DFT results

ZnCd₂BeAs₈ (100) (#2) by r²SCAN+rVV10 => ionization potential 4.54 eV
ThBiSb (I4/mmm) by DFT (PBEsol) => shear modulus 34 GPa, Young's modulus 89 GPa
Be₂B₂O₅ (#46) by HSE06 hybrid DFT => calculated band gap 7.18 eV
VMnS₃ (#11) by r2SCAN meta-GGA => volume 17.6 Å³/atom
TaCuAg₂Te₄ (#111), temperature: 600, bands: hse06, carriers: holes, doping: 19 by r²SCAN's bands fitted to HSE06's (with spin-orbit coupling) => band gap of the bands used, in HSE06 with spin-orbit coupling 1.76 eV
NiBa₂CsO₄ (#127) by r²SCAN+U => shear modulus 33 GPa, Young's modulus 82 GPa
CdMgP₄ (102̄) (#7) by r2SCAN meta-GGA => surface energy 0.68 J/m2
BiCa₂ (#139) by HSE06 hybrid DFT => calculated least direct gap 0.69 eV
HgMgS₂ (#156), temperature: 300, mass of: Mg, mass: 54.9 by Boltzmann equation in PET-MAD, on a structure that the potential relaxed and DFT didn't, with Mg's mass set to 54.9 => share of the lattice thermal conductivity that is tunnelling between modes at 300 K by the Boltzmann equation in a learned potential, with one element's mass changed 5.10 %, share of the heat-carrying phonons' scattering that is by four-phonon collisions at 300 K by the Boltzmann equation in a learned potential, with one element's mass changed 16.9 %, free path beyond which half of the heat is carried at 300 K by the Boltzmann equation in a learned potential, with one element's mass changed 12.2 nm, lattice thermal conductivity along a at 300 K by the Boltzmann equation in a learned potential, with one element's mass changed 3.04 W/(m K), lattice thermal conductivity along b at 300 K by the Boltzmann equation in a learned potential, with one element's mass changed 3.04 W/(m K), lattice thermal conductivity along c at 300 K by the Boltzmann equation in a learned potential, with one element's mass changed 0.73 W/(m K)
ZnSb2O6 (P42/mnm), carriers: electrons, level: amset-hse06, length: 40, thickness: 5, oxide: 1.5, gates: 1, supply: 1, off: -10 by HSE06 hybrid DFT => subthreshold swing of the n-type transistor 63 mV per decade, drain-induced barrier lowering of the n-type transistor 18 mV/V, mobility of electrons along the channel 264 cm²/(V s), rate at which polar phonons scatter the channel's electrons 27.3 per ps
RaLa2ZnTe5 (I4/mcm) by HSE06 hybrid DFT => calculated least direct gap 0.89 eV
WScO₄ (#65) by r²SCAN+U (remark: without scattering by spins) => lattice thermal conductivity along a at 300 K by the Boltzmann equation in r2SCAN+U 16.14 W/(m K), lattice thermal conductivity along b at 300 K by the Boltzmann equation in r2SCAN+U 14.08 W/(m K), lattice thermal conductivity along c at 300 K by the Boltzmann equation in r2SCAN+U 31.84 W/(m K), lattice thermal conductivity in its best direction at 300 K by the Boltzmann equation in r2SCAN+U 31.84 W/(m K), mean lattice thermal conductivity with one isotope of each element at 300 K by the Boltzmann equation in r2SCAN+U 20.79 W/(m K)
Ga₃LaSrO₇ (#35) by r2SCAN meta-GGA => formation energy -2.68 eV/atom
Al₂GaN₃ (#36) by r2SCAN meta-GGA => shear modulus 126 GPa, Young's modulus 314 GPa
Li₂ZnAl₂C₅N₁₀ (#21) by B3LYP => calculated band gap 5.38 eV
Mn2FeO3 (Cmcm) by r²SCAN+U => density 4.76 g/cm³, energy above competing phases 37 meV/atom